First-principles data

the aqueous cleavage of the Si-N bond of Si(NH2)2F-NHSiH3 (a cluster model of silicon nitride) by H2O2 (keeping its O-O bond) (3 further explicit waters, etchant at 1 mol/L, associative path) was studied in ωB97M-V/SMD//B3LYP-D4 (remark: this method missed its lab check), where its electronic energy of the seventh transition state relative to the separated reactants (H transfer) equals -69.3 kJ/mol, its electronic energy of the seventh intermediate relative to the separated reactants (adduct) equals -91.1 kJ/mol, its electronic energy of the eighth transition state relative to the separated reactants (Si-N breaks) equals -59.9 kJ/mol and its ΔE_elec of the product complex vs. separated reactants equals -100.9 kJ/mol.